Simulation summary

crystal; symmetry; system; measured; functional; result
hexagonal TaInS2; P-6m2; +2.4% uniaxial strain along [0001], other dimensions held; -; DFT (PBEsol); "density of states within about 0.2 eV of the Fermi energy 0.356 states/eV per atom; Fermi velocity averaged over the Fermi surface 5.221 10⁵ m/s; intraband plasma frequency ω_p (isotropic average) 3.735 eV; unscreened plasma energy in the basal plane 4.028 eV; Drude plasma frequency for light polarized along c 3.063 eV; product of resistivity and electron mean free path, averaged over directions 21.68 10⁻¹⁶ Ω m²"
rhombohedral RuPt2Al4; R-3m; -1% uniaxial strain along [0001]; -; DFT (PBEsol); "density of states within about 0.2 eV of the Fermi energy 0.273 states/eV per atom; strain energy per atom 1.144 meV/atom; uniaxial stress (tension positive) -2.462 GPa"
YZrNi4Al2; P-6m2; -; -; WC; density of states within about 0.2 eV of the Fermi energy 0.720 states/eV per atom
trigonal LaAu2ZnAl2; P-3m1; -; -; DFT (PBEsol); "density of states within about 0.2 eV of the Fermi energy 0.533 states/eV per atom; polycrystalline shear modulus in the Voigt-Reuss-Hill approximation 31.14 GPa; aggregate Young's modulus Y (VRH) 84.38 GPa; stiffness matrix element C11 169.5 GPa; stiffness matrix element C12 103.9 GPa; stiffness matrix element C13 57.68 GPa"
tetragonal LaPdGe2Si; I4mm; -1% biaxial strain in the (100) plane; -; DFT (PBEsol); "density of states within about 0.2 eV of the Fermi energy 0.271 states/eV per atom; strain energy per atom 1.258 meV/atom; half-trace of the in-plane stress tensor (compression negative) -1.298 GPa"
trigonal TaNbSiC3; P3m1; -; -; DFT (r2SCAN); density of states within about 0.2 eV of the Fermi energy 0.442 states/eV per atom
NbMoPd; P4/nmm; +2% biaxial strain in the (001) plane, other dimensions held; -; LAK; density of states within about 0.2 eV of the Fermi energy 0.618 states/eV per atom
LaEuPo2; P4/mmm; +0.75% shear strain between [001] and [100]; -; DFT (r2SCAN); "density of states within about 0.2 eV of the Fermi energy 0.463 states/eV per atom; Fermi velocity averaged over the Fermi surface 5.933 10⁵ m/s; spin polarisation near the Fermi level 8.75 %; largest atomic spin magnetic moment 6.966 μ_B; strain energy per atom 0.086 meV/atom; shear stress σ_s 0.099 GPa"
L21 MnCu2Sb; -; -; -; PBEsol+SOC; "density of states within about 0.2 eV of the Fermi energy 0.450 states/eV per atom; largest atomic spin magnetic moment 3.640 μ_B; maximum absolute local orbital moment 0.026 μ_B"
trigonal CoAuCu; P3m1; +3% biaxial strain in the (11-20) plane; -; PBEsol+SOC; "density of states within about 0.2 eV of the Fermi energy 0.986 states/eV per atom; largest atomic spin magnetic moment 1.780 μ_B; maximum absolute local orbital moment 0.124 μ_B"
CoAuAgIn2; P3m1; -; -; optB88-vdW; "density of states within about 0.2 eV of the Fermi energy 0.729 states/eV per atom; spin polarisation near the Fermi level -39.44 %; largest atomic spin magnetic moment 1.057 μ_B"
tetragonal Co2HfGa; P4/mmm; -; -; WC; "density of states within about 0.2 eV of the Fermi energy 0.732 states/eV per atom; Fermi velocity averaged over the Fermi surface 2.788 10⁵ m/s"
hexagonal Ca2PdCuP2; P-6m2; -; -; DFT (r2SCAN); "density of states within about 0.2 eV of the Fermi energy 0.199 states/eV per atom; intraband plasma frequency ω_p (isotropic average) 3.967 eV; unscreened plasma energy in the basal plane 4.859 eV; Drude plasma frequency for light polarized along c 0.105 eV; product of resistivity and electron mean free path, averaged over directions 26.15 10⁻¹⁶ Ω m²; basal-plane resistivity scaling figure of merit (ρ_0λ) 17.44 10⁻¹⁶ Ω m²"
cubic MgHfPd2; Fm-3m; +3% biaxial strain in the (111) plane; -; HSE12+SOC; "density of states within about 0.2 eV of the Fermi energy 0.418 states/eV per atom; Fermi velocity averaged over the Fermi surface 7.738 10⁵ m/s; strain energy per atom 17.23 meV/atom; half-trace of the in-plane stress tensor (compression negative) 5.496 GPa"
τ-MnAl; -; +1% uniaxial strain along [100]; unstrained MnAl (τ, P4/mmm): ordered moment 1.94 μB (for Mn); DFT (r2SCAN); "density of states within about 0.2 eV of the Fermi energy 0.518 states/eV per atom; Fermi velocity averaged over the Fermi surface 5.270 10⁵ m/s; spin polarisation near the Fermi level -45.67 %; largest atomic spin magnetic moment 2.875 μ_B; strain energy per atom 0.912 meV/atom; uniaxial stress (tension positive) 2.082 GPa"
tetragonal LuRuSn; P4/nmm; -; -; hybrid DFT (HSE06); density of states within about 0.2 eV of the Fermi energy 0.481 states/eV per atom